Compound, System, Functional, Remark, Highest filled level relative to the wurtzite phase's (aligned at the anions) [eV], Lowest empty level relative to the wurtzite phase's (aligned at the anions) [eV]
rocksalt-structured Al₀.₇₅Sc₀.₂₅N with substitutional Zr (18.8% of cation sites) and charge-compensating cation vacancies (6.25% of cation sites), "fully relaxed, single Al₂₄Sc₁₂Zr₉N₄₈ SQS", HSE06 on r²SCAN+rVV10 geometries, not checked against measurements, 0.19, -1.18